Calculated properties

According to r²SCAN, for the best-conducting or the mean polarisation, PtTe2 in R-3m (remark: above a zero of ε1 at 0.46 eV that is too damped to count) has a lowest plasmon energy (best-conducting or mean polarization) of 18.66 eV. According to r²SCAN, Cs4NbInP4 in P21212 has a calculated E_g^dir of 1.25 eV. At the r²SCAN+rVV10 level, a (110) slab of strontium nickelate in C2/c (no spin) shows a γ_surf of 1.12 J/m^2. According to r²SCAN+rVV10, TlNbSe3 in P21/c has an enthalpy of formation of -0.76 eV per atom. At the r²SCAN+rVV10 level, the (001) surface of Re2SeS3 in Imm2 (remark: may be polar) shows a γ_surf of 0.93 J/m^2. At the r²SCAN level, molybdic oxide in R3 shows a K_0 of 34 GPa. At the r²SCAN level, Ca2Sc4O7 in P-1 shows an enthalpy of formation of -3.37 eV per atom. At the HSE06 level, Zr3Ta2O11 in C2 shows a calculated E_g^dir of 5.03 eV. According to r²SCAN, paracostibite cobalt sulfoantimonide has an enthalpy of formation of -0.37 eV per atom. At the r²SCAN level, Ca2HgSi in Fm-3m shows a mass per unit volume of 5.15 g/cc, a signed distance to the hull of all other phases (positive above) of 72 meV atom⁻¹ and an E_coh of 2.86 eV per atom. According to r²SCAN, ScWMoB6 in Pbam has a net spin moment of 0.00 μ_B/atom. According to the Bethe-Salpeter equation (on r²SCAN's bands, from G0W0's gap), pyrochlore scandium digermanate (gap: G0W0) has a calculated excitation energy of the lowest bright exciton (using the G0W0 quasiparticle gap) of 5.84 eV. At the r²SCAN level, VWTc2 in Fm-3m shows a calculated bandgap of 0.00 eV. At the r²SCAN level, Be4SeO7 in F-43m shows a mass per unit volume of 3.73 g/cc, a signed distance to the hull of all other phases (positive above) of 105 meV atom⁻¹ and an E_coh of 5.23 eV per atom. At the strained cells' stresses (r²SCAN) level, AgZn2AlTe4 in I-42m (temperature: 900, bands: hse06, carriers: electrons, doping: 19) shows a longitudinal modulus used as AMSET input of 79 GPa. According to r²SCAN+rVV10, a (010) slab of Li2CdZnGa6As8 in Pmm2 has a γ_surf of 0.78 J/m^2.